* monoclinic SnSi5N8 [Pm]: LMBJ calculated largest energy gap near the Fermi level 4.149 eV, calculated electronic gap between occupied and empty levels 4.149 eV
* triclinic Ga3InTeSe3 [P1], neutral antisite Se on the Te sublattice (site 1 of 2), calculated in a cell of 32 atoms: optB88-vdW calculated largest energy gap near the Fermi level 0.480 eV, calculated electronic gap between occupied and empty levels 0.480 eV
* Ca2NbN3 [Cmc21], C substituting for N (5-fold site), 5.56% C: r²SCANh calculated largest energy gap near the Fermi level 1.713 eV, calculated electronic gap between occupied and empty levels 1.613 eV, M_tot per cell 1 μB, largest atomic spin magnetic moment 0.484 μB
* monoclinic GeCu2O4 [C2/c], Pb incorporated on the Ge sublattice, 1/4 substitution: B3PW91 calculated largest energy gap near the Fermi level 2.027 eV, calculated electronic gap between occupied and empty levels 2.027 eV, M_tot per cell 0.000 μB, largest atomic spin magnetic moment 0.714 μB